Computed values

MgZn3Mo4O16 in C2 / DFT-PBEsol / energy relative to the composition-weighted average of ZnMoO₄ and MgMoO₄ in their P2/c forms: -0.360 meV atom⁻¹
monoclinic MgZnMo₂O₈ in No. 3 / DFT-PBEsol / energy relative to the composition-weighted average of ZnMoO₄ and MgMoO₄ in their P2/c forms: -0.615 meV atom⁻¹